Computed values

barium lanthanum silver sulfide (BaLaAgS₃) (Cmcm, orthorhombic), Sb_S defect (5-fold site), sublattice concentration 1/18 / TM (remark: doubtful: it includes the strain energy of another functional's geometry) / substitution energy 3.09 eV
ScZn2Ga2 (I4/mmm), Tl substituting for Ga, 1 in 10 / HSE12 / density of states within about 0.4 eV of the Fermi level 0.186 states/eV per atom
Nb3Si2 (P4/mbm), Sc substituting for Nb (6-fold site), 1 in 18 / DFT-PBEsol / substitution energy -0.46 eV
SnGe (P63/mmc), (0001) surface, 14.1 Å film, hydrogen-capped / hybrid DFT (HSE06) / electron affinity 4.28 eV
MgCd₄SeTe₄ (Cm, monoclinic) / PET-MAD-S 1.6 (machine-learned potential) / volume 33.6 Å³ per atom
gold indium telluride (AuInTe₂) (Pbcn, orthorhombic), V_Au× defect, 32 atoms/cell / HSE06+D3(BJ) / theoretical widest gap near the Fermi level 1.013 eV / theoretical gap between filled and empty levels 0.000 eV
Ca-Mg-In compound CaMg₆In₄ (P6̄m2, hexagonal), V_Mg× defect (11-fold site), supercell size: 33 atoms, reference: pure elements / r2SCAN+SOC (remark: doubtful: it includes the strain energy of another functional's geometry) / formation energy 0.85 eV
radium gallium bromide (RaGa₂Br₆) (R3, rhombohedral), 2D slab, 1 layer thick / HSE06+D3(BJ) / theoretical smallest direct gap 4.615 eV / hole mass (harmonic mean over directions) 7.581 m_e
In₅N₂As₃ (Cm, monoclinic), C_N defect, sublattice concentration 1/6 / HISS / density of states within about 0.4 eV of the Fermi level 0.116 states/eV per atom
Cr3Si-type trimolybdenum silicide, In_Mo defect, sublattice concentration 1/24 / DFT (r2SCAN) / lattice constant a 4.907 Å / mean distance from the doped site to its 14 nearest neighbours 2.887 Å / change in volume per atom 1.345 %
CuCr2S4 (Fd-3m), Al substituting for Cu, 1 in 4 / DFT-PBEsol / substitution energy -1.51 eV
MgCd₃S₃Se (P1, triclinic), Cu_Cd defect (next to 3 S and 1 Se), sublattice concentration 1/12 / DFT (LDA) / net spin moment of the cell 1 μB / largest spin moment on one atom 0.313 μB
barium scandium oxide (Ba₂ScO₄) (I4/mmm, tetragonal), (001) slab, 6.6 Å slab / DFT (LDA) (remark: doubtful: it includes the strain energy of another functional's geometry) / surface energy 0.65 J/m²
KICl2 (C2/c), (001) surface, 17.3 Å film / DFT-PBEsol / theoretical band gap 2.34 eV
Mg-Rh-Pt compound MgRh₂Pt (P4/mmm, tetragonal), Pd_Rh defect, sublattice concentration 1/16 / MS1 / density of states within about 0.4 eV of the Fermi level 0.730 states/eV per atom
Hf-Zr-Ru compound Hf₅ZrRu₆ (Cmmm, orthorhombic), (010) slab, 6.8 Å slab / hybrid DFT (HSE06) (remark: doubtful) / density of states within about 0.2 eV of the Fermi level 0.479 states/eV per atom
Nb4ZnSnC2 (P-6m2), Li substituting for Zn, 1 in 4 / hybrid DFT (HSE06) / density of states within about 0.4 eV of the Fermi level 0.377 states/eV per atom
Zr-Fe-Pd compound Zr₂FePd₉ (P4/mmm, tetragonal), Cᵢ× defect, 24 atoms/cell / DFT (r2SCAN) (remark: doubtful: the average over energy may be far from the value at the Fermi level itself, and can even change the other way) / density of states within about 0.4 eV of the Fermi level 0.324 states/eV per atom
L12 Ni₃Sn, Rh_Sn defect, sublattice concentration 1/8 / SCAN+rVV10 / density of states within about 0.4 eV of the Fermi level 0.986 states/eV per atom
Mn₂Ag₂AsS₆(110) surface (C2/m, monoclinic), 5.1 Å slab / DFT (r2SCAN) (remark: not the ground state) / net magnetic moment 0.64 μB per atom
Y-Ru-Ag compound Y₅RuAg₄, (101) thin film, ca. 10 Å thick, in the ordered crystal's own setting, outermost Ag sites occupied by Cu / DFT-PBEsol / density of states within about 0.2 eV of the Fermi level 0.911 states/eV per atom
Na2InGaSe4 (I-4) / DFT (r2SCAN) / formation energy -1.01 eV per atom
barium molybdenum oxide (Ba₂MoO₄) (I4/mmm, tetragonal) / DFT (r2SCAN) / density of states within about 0.4 eV of the Fermi level 0.391 states/eV per atom
HgZn₄S₃Te₂(010) surface (Cm, monoclinic), 6.1 Å slab / optPBE-vdW / ionization potential 5.74 eV
rhodium copper silicide (Rh₂CuSi) (Fm3̄m, cubic), Mn_Cu defect, sublattice concentration 1/8 / DFT-PBEsol / density of states within about 0.4 eV of the Fermi level 0.425 states/eV per atom / spin polarisation near the Fermi level 6.89 % / net spin moment of the cell 4.613 μB / largest spin moment on one atom 3.516 μB
SrRhPF (P4/nmm, tetragonal), In_Rh defect, sublattice concentration 1/8 / DFT (r2SCAN) / substitution energy 2.60 eV
SnGe8C (Cm) / DFT-PBEsol / bulk modulus 73 GPa
ordered Cd₀.₅Hg₀.₅S (P4/mmm, tetragonal) / r2SCAN+rVV10 / volume 20.5 Å³ per atom
In₃GaP₂Sb₂ (P1, triclinic), Si_Ga defect, sublattice concentration 1/4 / DFT (r2SCAN) / lattice constant a 4.362 Å / lattice constant b 7.480 Å / lattice constant c 7.456 Å / mean distance from the doped site to its 4 nearest neighbours 2.503 Å / change in volume per atom -0.165 %
Mg-La compound MgLa₇ (Fm3̄m, cubic), Mg_La× defect (next to 12 La), supercell size: 32 atoms, chemical potential limit: Mg-rich / OFR2 (remark: doubtful: it includes the strain energy of another functional's geometry) / formation energy 0.05 eV
hafnium nickel silicide (Hf₄NiSi) (I422, tetragonal), Au_Ni defect, sublattice concentration 1/4 / DFT-PBEsol / substitution energy 0.08 eV
Ni7Li5 (Pmm2) / MACE-MPA-0 (machine-learned potential) / formation energy 0.01 eV per atom